- Ga2BP3 in P3m1, -1.5% biaxial strain in the (0001) plane: HSE06 computed energy band gap 1.44 eV
- RbKO in P4/nmm: HSE06 computed energy band gap 2.64 eV
- Sr3GeN3 in R-3, on the lattice of Ca3GeN3: M11 computed energy band gap 4.46 eV
- ThCd2S4 in Cmmm, on the lattice of Ca2ThS4: DD-RSH-CAM+SOC computed energy band gap 1.42 eV
- Li2SiS3 in Cc: r²SCAN computed energy band gap 3.70 eV
- LaKSe2 in P-3m1: evGW@r2SCAN computed energy band gap 4.12 eV
- half-Heusler HfPdSn in F-43m, at 1.5 GPa: HSE06 computed energy band gap 0.61 eV
- Ga4AlPAs4 in R3m, at 2 GPa: PBEsol computed energy band gap 0.97 eV